Computed values

Within PET-MAD, on structures that it relaxed and DFT didn't, the Ru2Ge3 (112) surface (space group P-4c2) (remark: on (112), next to Ru) is found to have a dissociation barrier of adsorbed H2S (MLIP, on MLIP-relaxed structures) of 0.51 eV, a MLIP transition-state energy for H2S dissociation on MLIP-relaxed structures of -0.92 eV and an E_ads(dissociated H2S, adjacent fragments, MLIP//MLIP) of -1.31 eV.

the Sc2Pt3Si5 (010) surface (space group Cmc21) was studied in PET-MAD, on structures that it relaxed and DFT didn't (remark: on (010), S next to Sc, H to Sc and Si), where its dissociation barrier of adsorbed H2S (MLIP, on MLIP-relaxed structures) equals 0.33 eV, its MLIP transition-state energy for H2S dissociation on MLIP-relaxed structures equals -0.24 eV and its E_ads(dissociated H2S, adjacent fragments, MLIP//MLIP) equals -0.68 eV.